First-principles data

r2SCAN on HSE06 geometries predicts that the vacancy–nitrogen complex (Vac$_\text{Ge}$–N$_\text{Ge}$) in α-Ge (at the measured lattice, charge -2, spin 1/2, about Cs symmetry, nucleus: Ge with 4 Ge at 2.45 to 2.47 Å, 4.32 Å from the atom with the most spin, mean of 2 alike) (remark: probably depends on the cell's size; sensitive to the k-mesh) has a net spin within the atom's Voronoi cell of 0.016 electrons.
r2SCAN on HSE06 geometries gives the scandium–nitrogen complex (Sc$_\text{Hf}$–N$_\text{O}$) in ordered Hf$_{0.5}$Zr$_{0.5}$O$_{2}$ (space group Pc, monoclinic) (polar orthorhombic phase, alternating Hf/Zr (001) layers, charge state +1, S = 1/2, O site coordinated by 2 Hf and 1 Zr (average distance 2.11 Å), approximately C1 symmetry) a combined contribution of all hafnium atoms to the net spin magnetisation of 0.01 electrons, a combined contribution of all nitrogen atoms to the net spin magnetisation of 0.76 electrons, a combined contribution of all oxygen atoms to the net spin magnetisation of 0.23 electrons, a combined contribution of all scandium atoms to the net spin magnetisation of 0.00 electrons and a combined contribution of all zirconium atoms to the net spin magnetisation of 0.00 electrons.
harmonic transition-state theory on RPBE//rev-vdW-DF2 predicts that the reaction MoI4* → MoI3* + I* on Si-terminated tetragonal MoSi2(112) precovered with 16.9 Si per nm² (1.24 nm² cell) (remark: the surface itself rearranges; the layer rearranges into a lower form than its reference; the layer has a lower arrangement that the search missed; counts from the reactant's rearranged layer; may be too fast, as any rise to the separated fragments isn't counted) has a lg(k$_{fwd}$/s⁻¹) at 200 °C of 9.9, a lg(k$_{fwd}$/s⁻¹) at 300 °C of 10.4 and a lg(k$_{fwd}$/s⁻¹) at 400 °C of 10.7.
r2SCAN+rVV10 gives a shorted capacitor of wurtzite Al0.67Sc0.33N (0001) between Pt(111) electrodes (8 cation planes thick, ordered alloy with zigzag chains of the rarer cation, fcc Pt strained to fit the film, abrupt single-domain model, polarized from bottom to top, with one added H atom in the layer of cation plane 5 from the bottom, one per 55 Å², neutral cell, planes counted from the interface that the polarization points away from) (remark: not checked against measurements) an out-of-plane polar cation–anion displacement in cation layer 1 of 0.40 Å, an out-of-plane polar cation–anion displacement in cation layer 2 of 0.46 Å, an out-of-plane polar cation–anion displacement in cation layer 3 of 0.46 Å, an out-of-plane polar cation–anion displacement in cation layer 4 of 0.45 Å, an out-of-plane polar cation–anion displacement in cation layer 5 of 0.55 Å and an out-of-plane polar cation–anion displacement in cation layer 6 of 0.56 Å.
HSE06 ΔSCF on r2SCAN+rVV10 geometries predicts that a C atom (in a molecule with no bond to the surface; bonded to 3 H and C) of intact adsorbed Si(nPr)(OMe)3 on Si$_{3}$N$_{4}$(0001) (β phase, NH$_{2}$: 6.0 nm⁻², NH: 6.0 nm⁻²) (coverage = 0.67/nm2) (remark: not checked against measurements) has a core-level C 1s binding-energy shift (relative to C bonded to 3 H and C in gaseous Si(nPr)(OMe)3) of -1.06 eV.
LAK ΔSCF on r2SCAN geometries gives an O atom (neighbours In at 2.21 Å (which has 5 O), In at 2.29 Å (5 O), In at 2.31 Å (5 O), In at 2.39 Å (5 O); 1.84 Å from the defect) at an O vacancy (charge +2; the missing O was bonded to 4 In and 1 Zn; nearest metals In at 2.3 Å, In at 2.3 Å, Zn at 2.4 Å, In at 2.4 Å and In at 2.5 Å) in In-Zn-O in the amorphous phase (In:Zn at. ratio 2:1) (remark: not checked against measurements; a learned potential made the glass; without the cell's charged background, about 0.2 eV higher per unit of positive charge) a ΔE$_{B}$(O 1s) with respect to the pristine-film O average of 0.53 eV.
HSE06 predicts that a gold-for-aluminum substitution in cubic AlP has a highest stable charge q of 1 e and a lowest thermodynamically stable charge state of -2 e.
LAK with a full core hole on r2SCAN geometries gives an O atom (of a hydroxyl; neighbours Zn at 1.97 Å (which has 4 O), Zn at 2.04 Å (4 O), Zn at 2.12 Å (5 O); H at 0.987 Å; 0.99 Å from the defect) at interstitial H (charge +1; as a hydroxyl; nearest metals Zn at 2.4 Å, Zn at 2.4 Å, Zn at 2.5 Å, Zn at 2.5 Å and Zn at 2.7 Å) in Ga-Zn-O in the amorphous phase (Ga:Zn at. ratio 1:5) (1 eV broadening applied, energy calibrant: measured ZnO peak) (remark: such values missed their lab check; a learned potential made the glass) a X-ray absorption onset E$_{onset}$ at the O K edge (0.25 Mb criterion) of 533.74 eV, an O K-edge absorption centroid position in the 528–548 eV window of 539.41 eV, an O K-edge NEXAFS peak position (1st of 2) of 538.1 eV and an O K-edge NEXAFS peak energy (2nd peak out of 2) of 543.5 eV.
r2SCAN predicts that interstitial Sn in cubic Y2O3 (space group Ia-3) (in the lowest form on its migration path) (remark: not checked against measurements) has a lowest principal elastic dipole moment at charge +4 and E$_{F}$ = E$_{v}$ (positive sign: defect expands the lattice) of 13.0 eV, a P$_{2}$ (principal elastic dipole components ordered P$_{1}$ ≤ P$_{2}$ ≤ P$_{3}$, positive = expansive), q = +4, E$_{F}$ = E$_{VBM}$ of 13.0 eV and a largest principal value of the elastic dipole tensor in charge state +4 with the Fermi level at the VBM (positive for lattice expansion) of 15.4 eV.
LAK on r2SCAN+rVV10 geometries predicts that 2H-WSe2 (P63/mmc) with Sn on 4.17% of the W sites (6.7×10²⁰ cm⁻³) (bulk layered crystal, periodic array of neutral dopants, at the undoped r2SCAN+rVV10 lattice, site symmetry -6m2, no spin-orbit coupling) (remark: not checked against measurements; another form is close in energy, and other methods may prefer it) has a doping-induced conduction band edge shift (aligned at the host cores) of 0.019 eV, a retained spectral weight at the conduction band minimum (CBM) of 86 %, a tin character of the conduction band edge of 2.6 % and an exchange splitting of the conduction band minimum (minority minus majority spin) of 0.097 eV.
r2SCAN gives the carbon–carbon complex (C$_\text{P}$–C$_\text{P}$) in cubic InP (space group F$\bar{4}$3m, cubic) (charge-state-specific ground-state geometry) (remark: the pair may not be bound) a lowest principal elastic dipole moment at charge -2 and E$_{F}$ = E$_{v}$ (positive sign: defect expands the lattice) of -19.4 eV, a P$_{2}$ (principal elastic dipole components ordered P$_{1}$ ≤ P$_{2}$ ≤ P$_{3}$, positive = expansive), q = -2, E$_{F}$ = E$_{VBM}$ of -17.9 eV and a largest principal value of the elastic dipole tensor in charge state -2 with the Fermi level at the VBM (positive for lattice expansion) of -17.8 eV.
r2SCAN predicts that an O atom (bonded to 1 Ga and 2 Zn; to 1 Ga and 3 Zn without the defect; 3.29 Å from the defect) at an O vacancy holding one H (charge +1; as H on metal; the missing O was bonded to 3 Ga; nearest metals Ga at 1.8 Å, Ga at 1.9 Å, Ga at 2.5 Å, Zn at 3.4 Å and Zn at 3.6 Å) in amorphous Ga-Zn oxide (Ga:Zn = 1:2) (remark: such values missed their lab check; a learned potential made the glass; includes a lasting rearrangement of the glass) has an oxygen-17 quadrupolar coupling C_Q of 5.60 MHz and an asymmetry η$_{Q}$ of the quadrupole coupling tensor of 0.35.
HSE06 ΔSCF predicts that an As atom (bonded to 1 Si at 2.34 Å, 1 Ga at 2.54 Å and 1 In at 2.73 Å; bonded to the added Si; 0.6 Å into the In0.5Ga0.5As from the interface) at a Ga dangling bond (backed by three As) with Si in place of the Ga (charge +2; 1.4 Å into the In0.5Ga0.5As from the interface) in a stack of Al$_{2}$O$_{3}$/In$_{0.5}$Ga$_{0.5}$As(110) interface (remark: atoms' shifts narrowly missed their lab check; one small model of the interface; the alloy is an ordered stand-in) has a ΔBE (As 3d, same atom, with defect minus without) of 1.17 eV.
rev-vdW-DF2 gives the band of the bend of CH bonded to two C and Ru (the 5th highest in wavenumber of 6 such; 2 modes per cell) at the reacting site before the step O-Ru(C5H5)(CO)2* + H2O → O-Ru(OH)(CO)2* + CpH (earlier: RuCpEt(CO)2 binds at O-H and loses Et as C2H6) on α-cristobalite SiO$_{2}$(101) surface with 4.9 single silanol groups per nm² (1.6 nm² supercell) (remark: such values missed their lab check in r2SCAN+rVV10) an intensity-weighted ⟨ν̃_harm⟩ of 920 cm^-1.
r2SCAN gives an In atom (bonded to 5 O; 3.29 Å from the defect) at an O vacancy holding two H (charge +2; as one H on metal and a hydroxyl; the missing O was bonded to 1 In, 1 Ga and 1 Zn; nearest metals Ga at 1.7 Å, In at 2.3 Å, Zn at 2.4 Å, In at 3.3 Å and Zn at 3.4 Å) in amorphous In-Ga-Zn oxide (In:Ga:Zn = 2:1:2) (remark: not checked against measurements; a learned potential made the glass; without the cell's charged background, about 0.2 eV higher per unit of positive charge; with the core hole its sign may differ) a ΔE$_{B}$(In 1s, initial state) with respect to the pristine-film In average of -0.12 eV and a defect-induced initial-state shift in the In 1s binding energy of the same atom of 0.08 eV.
PBEsol predicts that helium at an interstitial site in periclase (MgO) (most stable configuration on the diffusion path) (remark: not checked against measurements) has an isotropic elastic dipole in charge state 0 (positive for lattice expansion) of 6.6 eV.